compound, space group, theory, remark, result, experiment
tetragonal Au₃Mn₄Y, "P4/nmm, No. 129", r²SCAN, -, site magnetic moment (max.) 4.36 Bohr magnetons; μ_0M 0.01 T; spin polarization ratio at the Fermi energy (absolute value) 1 %; E(lowest non-FM order) − E(FM) -155 meV per magnetic atom, -
tetragonal Fe₄CaLiAs₄, "P4/mmm, No. 123", r²SCAN, -, site magnetic moment (max.) 2.80 Bohr magnetons; μ_0M 0.00 T; spin polarization ratio at the Fermi energy (absolute value) 0.0 %; E(lowest non-FM order) − E(FM) -26.8 meV per magnetic atom, -
trigonal VZrSe₂, "P3̄m1, No. 164", r²SCAN, -, site magnetic moment (max.) 2.33 Bohr magnetons; μ_0M 0.00 T; spin polarization ratio at the Fermi energy (absolute value) 0.0 %; E(lowest non-FM order) − E(FM) -80.3 meV per magnetic atom, -
NaMoF4, P2/c, r²SCAN, -, site magnetic moment (max.) 1.62 Bohr magnetons; μ_0M 0.00 T; E(lowest non-FM order) − E(FM) -4.2 meV per magnetic atom, -
orthorhombic NeCoF₃, "Cmmm, No. 65", r2SCAN+U, -, site magnetic moment (max.) 3.13 Bohr magnetons; μ_0M 0.00 T; E(lowest non-FM order) − E(FM) -229 meV per magnetic atom, -
MgNiO2, R-3m, r²SCAN, -, site magnetic moment (max.) 1.64 Bohr magnetons; μ_0M 0.00 T; E(lowest non-FM order) − E(FM) -4 meV per magnetic atom, -
trigonal Mn₃GeO₅, "P3̄1m, No. 162", r2SCAN+U, -, site magnetic moment (max.) 4.22 Bohr magnetons; μ_0M 0.00 T; E(lowest non-FM order) − E(FM) -52.1 meV per magnetic atom, -
orthorhombic VBaO₃, "Cmc2₁, No. 36", r2SCAN+U+rVV10, the magnetic order is undecided, site magnetic moment (max.) 0.73 Bohr magnetons; μ_0M 0.14 T; E(lowest non-FM order) − E(FM) 0.0 meV per magnetic atom, -
MnC2O4, P21/c, r2SCAN+U+rVV10, -, site magnetic moment (max.) 4.23 Bohr magnetons; μ_0M 0.00 T; E(lowest non-FM order) − E(FM) -9 meV per magnetic atom, -
RbMnCl3, Pm-3m, r²SCAN, -, site magnetic moment (max.) 4.39 Bohr magnetons; μ_0M 0.00 T; E(lowest non-FM order) − E(FM) -69 meV per magnetic atom, "RbMnCl3 (phase not stated): ordered moment = 3.9 μB (for Mn, 4.2 K, from (100)+(003)+(101) magnetic lines, neutron diffraction)"
HfVO3, R3c, r2SCAN+U, -, site magnetic moment (max.) 2.16 Bohr magnetons; μ_0M 0.00 T; E(lowest non-FM order) − E(FM) -37 meV per magnetic atom, -
tetragonal Rh₂GdGeSi, "P4/mmm, No. 123", r²SCAN, -, site magnetic moment (max.) 7.17 Bohr magnetons; μ_0M 0.01 T; spin polarization ratio at the Fermi energy (absolute value) 7 %, -
Sr2CoMnO5, Ima2, r²SCAN, -, site magnetic moment (max.) 3.10 Bohr magnetons; μ_0M 0.00 T; E(lowest non-FM order) − E(FM) -133 meV per magnetic atom, -
tetragonal Mn₃MgC, "P4mm, No. 99", r²SCAN, -, site magnetic moment (max.) 3.26 Bohr magnetons; μ_0M 0.00 T; spin polarization ratio at the Fermi energy (absolute value) 0.0 %; E(lowest non-FM order) − E(FM) -10 meV per magnetic atom, -
hexagonal SnIrCe, "P6̄2m, No. 189", r²SCAN, -, site magnetic moment (max.) 0.72 Bohr magnetons; μ_0M 0.03 T; spin polarization ratio at the Fermi energy (absolute value) 64 %, -
tetragonal VCrRb₂Cl₆, "I4/m, No. 87", r2SCAN+U+rVV10, -, site magnetic moment (max.) 3.44 Bohr magnetons; μ_0M 0.00 T; E(lowest non-FM order) − E(FM) -10 meV per magnetic atom, -
Na3Mn3BiP2, Pmmn, r2SCAN+rVV10, -, site magnetic moment (max.) 3.86 Bohr magnetons; μ_0M 0.00 T; E(lowest non-FM order) − E(FM) -444.9 meV per magnetic atom, -
orthorhombic WF₄, "Fmmm, No. 69", r2SCAN+U, -, site magnetic moment (max.) 0.87 Bohr magnetons; μ_0M 0.00 T; E(lowest non-FM order) − E(FM) -59 meV per magnetic atom, -
cubic AcPo, "Pm3̄m, No. 221", PBE, -, site magnetic moment (max.) 0.13 Bohr magnetons; μ_0M 0.05 T; spin polarization ratio at the Fermi energy (absolute value) 6 %; E(lowest non-FM order) − E(FM) 0.0 meV per magnetic atom, -
orthorhombic TiBa₂O₃, "Immm, No. 71", r²SCAN, the magnetic order is undecided, site magnetic moment (max.) 0.19 Bohr magnetons; μ_0M 0.00 T; spin polarization ratio at the Fermi energy (absolute value) 0.0 %; E(lowest non-FM order) − E(FM) -4 meV per magnetic atom, -
orthorhombic Co₂LaBaO₅, "Pmma, No. 51", r2SCAN+U, -, site magnetic moment (max.) 2.80 Bohr magnetons; μ_0M 0.00 T, -
cubic Co₄HfMg, "F4̄3m, No. 216", PBE, -, site magnetic moment (max.) 1.07 Bohr magnetons; μ_0M 0.54 T; spin polarization ratio at the Fermi energy (absolute value) 51 %; E(lowest non-FM order) − E(FM) 19 meV per magnetic atom, -
monoclinic U₂BC, "C2/m, No. 12", r²SCAN, -, site magnetic moment (max.) 0.70 Bohr magnetons; μ_0M 0.00 T; spin polarization ratio at the Fermi energy (absolute value) 0.0 %; E(lowest non-FM order) − E(FM) -17 meV per magnetic atom, -
rhombohedral FeLa₂LiO₆, "R3̄, No. 148", HSE06, -, site magnetic moment (max.) 2.61 Bohr magnetons; μ_0M 0.00 T; E(lowest non-FM order) − E(FM) -9 meV per magnetic atom, -
triclinic Ni₈Li₃Si₄O₂₀, "P1̄, No. 2", r2SCAN+U, the magnetic order is undecided, site magnetic moment (max.) 1.68 Bohr magnetons; μ_0M 0.40 T; spin polarization ratio at the Fermi energy (absolute value) 100 %; E(lowest non-FM order) − E(FM) 3 meV per magnetic atom, -
SrOsOF4, C2/c, r²SCAN, -, site magnetic moment (max.) 0.58 Bohr magnetons; μ_0M 0.00 T; E(lowest non-FM order) − E(FM) -85 meV per magnetic atom, -
orthorhombic AlCo₃FeSi, "Immm, No. 71", r²SCAN, -, site magnetic moment (max.) 2.99 Bohr magnetons; μ_0M 1.06 T; spin polarization ratio at the Fermi energy (absolute value) 100 %; E(lowest non-FM order) − E(FM) 124 meV per magnetic atom, -
orthorhombic Ga₂CoMn₅, "Pmn2₁, No. 31", r²SCAN, -, site magnetic moment (max.) 3.63 Bohr magnetons; μ_0M 0.00 T; spin polarization ratio at the Fermi energy (absolute value) 0.0 %; E(lowest non-FM order) − E(FM) -118 meV per magnetic atom, -
Ba2Sr2Cu3FeO8, P-4m2, r²SCAN, -, site magnetic moment (max.) 3.65 Bohr magnetons; μ_0M 0.00 T; E(lowest non-FM order) − E(FM) -228 meV per magnetic atom, -
tetragonal FeRbAs, "P4/nmm, No. 129", r2SCAN+rVV10, -, site magnetic moment (max.) 3.03 Bohr magnetons; μ_0M 0.00 T; E(lowest non-FM order) − E(FM) -328.6 meV per magnetic atom, -
SrGdCrO4, C2/m, r2SCAN+U, -, site magnetic moment (max.) 6.86 Bohr magnetons; μ_0M 0.91 T; E(lowest non-FM order) − E(FM) -42 meV per magnetic atom, -
SrNiO3, I4/mcm, r²SCAN, -, site magnetic moment (max.) 0.63 Bohr magnetons; μ_0M 0.00 T; spin polarization ratio at the Fermi energy (absolute value) 100 %; E(lowest non-FM order) − E(FM) 29 meV per magnetic atom, -